Calculated properties

DFT-r2SCAN run on Sn2GeSi7C2 [Cm] (remark: doubtful: the cell and its end members may not have kept one structure) finished: ΔH_mix relative to Ge3Si7C2 (Cm) and Sn3Si7C2 (Cm) = 9.673 meV/atom